Task: estimate the r²SCAN with independent particles and HSE06's gap result for Hg3TiMoO2F8 [P1].
Answer: electronic permittivity by independent particles 3.84, Abbe number 8.8, spread of the onset of absorption between polarisations 0.09 eV and absorption coefficient at 589 nm 0.00 per μm

Q: What does r²SCAN+rVV10 with independent particles and HSE06's gap give for LiSrP [Pnma] (gap: HSE06, wavelength: 589, thickness: 500)?
A: The electronic permittivity by independent particles is 7.07.

Q: What does r²SCAN with independent particles and rev-vdW-DF2's gap give for MgIn2Te4 (magnesium indium telluride) [P-42m]?
A: The electronic permittivity by independent particles is 9.62 and the spread of the onset of absorption between polarisations is 0.13 eV.

Task: estimate the r²SCAN with independent particles and r²SCAN's gap result for CdZnGe2As4 [I-4].
Answer: electronic permittivity by independent particles 14.97 and spread of the onset of absorption between polarisations 0.08 eV